Task: estimate the HSE06 result for a Ti atom occupying a Hf lattice site next to a Sc atom occupying a Hf lattice site (Ti_Hf–Sc_Hf) in monoclinic hafnium oxide (space group P2₁/c) (charge 0, spin 1/2, about C1 symmetry, nucleus: Sc with 7 O at 2.12 to 2.32 Å, part of the defect, 2.19 Å from the atom with the most spin) (remark: not checked against measurements; a lower, rearranged state exists).
Answer: CQ(⁴⁵Sc) 15.1 MHz and asymmetry parameter η 0.23